1. Sn2FeH6 (Fm-3m): MACE-MPA-0 (machine-learned potential) (remark: doubtful: the cell is unstable against strain in DFT) C11 61.97 GPa, C12 50.93 GPa, C44 -12.00 GPa
2. PtAl4 (I4/m, #87): MACE-MPA-0 (machine-learned potential) C11 183.3 GPa, C12 111.9 GPa, C13 95.36 GPa, C33 170.9 GPa, C44 0.07 GPa
3. B2 RuTa (Pm-3m, #221): PBE (remark: doubtful: the cell is unstable against strain in DFT) C11 128.0 GPa, C12 312.8 GPa, C44 87.44 GPa
4. TaGe (F-43m, #216): SevenNet-0 (machine-learned potential) C11 52.08 GPa, C12 91.55 GPa, C44 -58.94 GPa
5. Ir4SiGe (P-6m2, #187): MACE-MPA-0 (machine-learned potential) C11 351.8 GPa, C12 447.8 GPa, C13 235.6 GPa, C33 391.6 GPa, C44 54.33 GPa
6. trimagnesium diarsenide (P-3m1, #164), using the Mg3Sb2 cell parameters: SevenNet-0 (machine-learned potential) C11 32.97 GPa, C12 17.25 GPa, C13 4.81 GPa, C33 36.02 GPa, C44 -0.37 GPa
7. RePtNiGa (F-43m, #216): MACE-MPA-0 (machine-learned potential) (remark: not the ground state) C11 175.2 GPa, C12 252.4 GPa, C44 46.42 GPa
8. Pd2AgCu (Fm-3m): EAM (force field) C11 128.4 GPa, C12 149.7 GPa, C44 65.97 GPa
9. elemental manganese (Im-3m, #229): CHGNet 0.3.0 (machine-learned potential) C11 141.0 GPa, C12 151.4 GPa, C44 49.86 GPa
10. TiVO4 (I-4m2, #119): PET-OMat-S (machine-learned potential) C11 105.0 GPa, C12 334.4 GPa, C13 128.5 GPa, C33 188.7 GPa, C44 44.02 GPa
11. AgZrS2 (R3m, #160): PET-OMat-S (machine-learned potential) (remark: doubtful: the cell is unstable against strain in DFT) C11 113.4 GPa, C12 54.52 GPa, C13 57.83 GPa, C33 101.7 GPa, C44 -41.65 GPa
12. Hf3P2S3 (P-62m, #189): PET-MAD-S 1.6 (machine-learned potential) C11 245.6 GPa, C12 122.8 GPa, C13 20.93 GPa, C33 167.6 GPa, C44 -84.90 GPa
13. Fe2Co3Pd3 (P-4m2, #115): SevenNet-l3i5 (machine-learned potential) (remark: doubtful: it relaxed to a cell whose proportions differ from the given one's by over 8%) C11 213.3 GPa, C12 215.6 GPa, C13 149.0 GPa, C33 206.0 GPa, C44 35.52 GPa
14. In4BP3Sb2 (R3m): PET-OMat-S (machine-learned potential) C11 -83.99 GPa, C12 180.2 GPa, C13 35.71 GPa, C33 109.8 GPa, C44 13.75 GPa
15. Pt5Co4Pd (P4/m, #83): MACE-MPA-0 (machine-learned potential) C11 182.7 GPa, C12 253.6 GPa, C13 174.7 GPa, C33 360.8 GPa, C44 93.40 GPa
16. HfSi5N8 (I-4): PBE (remark: doubtful: the cell is unstable against strain in DFT) C11 249.4 GPa, C12 264.9 GPa, C13 174.7 GPa, C33 264.8 GPa, C44 118.4 GPa
17. Na4BaCS (P-6m2, #187): SevenNet-l3i5 (machine-learned potential) C11 1.56 GPa, C12 54.35 GPa, C13 7.25 GPa, C33 48.85 GPa, C44 -40.56 GPa
18. Lu2InGaO6 (P-3m1): MACE-MPA-0 (machine-learned potential) C11 217.0 GPa, C12 217.8 GPa, C13 72.30 GPa, C33 195.8 GPa, C44 52.32 GPa
19. InCu3O2 (R-3m): MACE-MPA-0 (machine-learned potential) (remark: doubtful: it relaxed to a cell whose proportions differ from the given one's by over 8%) C11 59.46 GPa, C12 50.16 GPa, C13 29.75 GPa, C33 43.28 GPa, C44 -4.95 GPa
20. CoAl2 (I4/mmm, #139): EAM (force field) C11 41.94 GPa, C12 81.02 GPa, C13 66.77 GPa, C33 152.9 GPa, C44 35.65 GPa
21. RuNi (Pm-3m, #221): PET-OMat-S (machine-learned potential) (remark: doubtful: the cell is unstable against strain in DFT) C11 239.5 GPa, C12 266.1 GPa, C44 178.6 GPa
22. Ca2FeNbO6 (P4/mmm, #123): MACE-MPA-0 (machine-learned potential) C11 319.6 GPa, C12 91.25 GPa, C13 89.13 GPa, C33 262.1 GPa, C44 -545.9 GPa
23. Co (Im-3m): PBEsol (remark: doubtful: the cell is unstable against strain in DFT) C11 195.9 GPa, C12 246.4 GPa, C44 147.9 GPa
24. MoAl3 (I4/mmm, #139): PET-OMat-S (machine-learned potential) C11 128.1 GPa, C12 177.8 GPa, C13 84.20 GPa, C33 245.5 GPa, C44 84.29 GPa